DFT-r2SCAN predicts that the Rh$_{\mathrm{Y}}$ defect in YAl$_3$N$_4$ in Cm, no. 8 (alloy with ordered site occupancies) has a Rh–N nearest-neighbour bond length for charge +3 of 1.88 Å, a displacement of Rh from the lattice site in charge state +3 of 0.02 Å, a Rh–N nearest-neighbour bond length for charge +2 of 1.87 Å, a displacement of Rh from the lattice site in charge state +2 of 0.06 Å, a Rh–N nearest-neighbour bond length for charge +1 of 1.95 Å and a displacement of Rh from the lattice site in charge state +1 of 0.05 Å.